Simulation summary

PBEsol gives NbRh$_2$ (Cmmm, #65) a density of states within about 0.2 eV of the Fermi energy of 0.628 states/eV per atom, a Hill-averaged shear modulus G$_H$ of 118.5 GPa, a Hill Young's modulus E$_H$ of 309.4 GPa, an isotropic Poisson ratio (VRH) of 0.305, a longitudinal acoustic velocity (polycrystalline average) of 6.123 km s⁻¹ and a polycrystalline shear wave velocity of 3.242 km s⁻¹.
HSE06 predicts that YZrAl4 (F-43m) has a density of states within about 0.2 eV of the Fermi energy of 0.273 states/eV per atom, a Hill-averaged shear modulus G$_H$ of 83.83 GPa, a Hill Young's modulus E$_H$ of 197.1 GPa, a stiffness matrix element C11 of 227.4 GPa, a stiffness matrix element C12 of 38.05 GPa and a stiffness matrix element C44 of 77.30 GPa.
r2SCAN gives Hf$_2$WC$_3$ (P-3m1, #164) a density of states within about 0.2 eV of the Fermi energy of 0.217 states/eV per atom, a direction-averaged Drude plasma frequency of 3.516 eV, an ω$_p$ (basal plane) of 3.567 eV, an intraband plasma frequency ω$_p$ (E ∥ c) of 3.412 eV, a direction-averaged ρλ of 21.08 10⁻¹⁶ Ω m² and a ρλ perpendicular to the c-axis of 20.20 10⁻¹⁶ Ω m².
PBEsol gives Nb7Ir (I4/mmm) (on the lattice of V7Ir) a density of states within about 0.2 eV of the Fermi energy of 0.574 states/eV per atom.
AM05 predicts that Sr$_3$Tl$_2$As$_4$ (C2/m, #12) has a density of states within about 0.2 eV of the Fermi energy of 0.123 states/eV per atom.
WC predicts that BaAuInGe2 (I4mm) has a density of states within about 0.2 eV of the Fermi energy of 0.377 states/eV per atom.
LDA gives PdNi5 (Cmmm) a density of states within about 0.2 eV of the Fermi energy of 1.759 states/eV per atom, a spin polarisation near the Fermi level of -78.19 % and a largest local spin magnetic moment μ$_{spin}$ of 0.653 μB.
HSE12 gives In$_2$Ga$_2$N$_3$Sb (R3m, #160) (at a pressure of 16 GPa) (remark: doubtful) a density of states within about 0.2 eV of the Fermi energy of 0.069 states/eV per atom.
MS-PBEl predicts that ordered PtS$_{0.5}$Se$_{1.5}$ (Cm, #8) (at a pressure of 6 GPa) has a density of states within about 0.2 eV of the Fermi energy of 0.176 states/eV per atom.
optB86b-vdW predicts that ScZn$_2$ (P-3m1, #164) has a density of states within about 0.2 eV of the Fermi energy of 0.582 states/eV per atom.
HSE06+D3(BJ) gives ordered Nb$_{2}$CSe$_{0.5}$S$_{0.5}$Te (Cm, monoclinic) ((100)-plane biaxial strain: +1.5%) a density of states within about 0.2 eV of the Fermi energy of 0.121 states/eV per atom, a ΔE vs. the undeformed cell of 7.273 meV per atom and a mean in-plane normal stress in the tension-positive convention of 4.609 GPa.
SCAN gives ScCu$_2$ (P6/mmm, #191) (using the ScZn$_2$ cell parameters) a density of states within about 0.2 eV of the Fermi energy of 0.695 states/eV per atom and a Fermi velocity averaged over the Fermi surface of 4.694 10⁵ m/s.
r²SCAN+SOC gives ZrNi$_4$Ag (F-43m, #216) (+2.4% biaxial strain in (001), no Poisson relaxation) a density of states within about 0.2 eV of the Fermi energy of 0.664 states/eV per atom, a ΔE vs. the undeformed cell of 18.85 meV per atom and a mean in-plane normal stress in the tension-positive convention of 9.039 GPa.
LDA (VWN) gives FePt2Hg (P4/mmm) a density of states within about 0.2 eV of the Fermi energy of 0.657 states/eV per atom, a Fermi velocity averaged over the Fermi surface of 4.414 10⁵ m/s, a spin polarisation near the Fermi level of -56.41 % and a largest local spin magnetic moment μ$_{spin}$ of 2.991 μB.
r²SCAN+D3(BJ)+SOC gives Heusler HfPd$_2$Sn a density of states within about 0.2 eV of the Fermi energy of 0.373 states/eV per atom and a Fermi velocity averaged over the Fermi surface of 5.558 10⁵ m/s.
HISS gives Cu$_2$GeTe$_3$ (copper germanium telluride) (Imm2, #44) (-2.25% [001] uniaxial strain, lateral dimensions fixed) a density of states within about 0.2 eV of the Fermi energy of 0.032 states/eV per atom.